Calculated properties

Q: What does WC give for Ba4SbAs (Cmcm) (remark: doubtful: it includes the strain energy of another functional's geometry)?
A: The ΔE_mix vs. I4/mmm Ba2As and I4/mmm Ba2Sb is 15.12 meV/atom.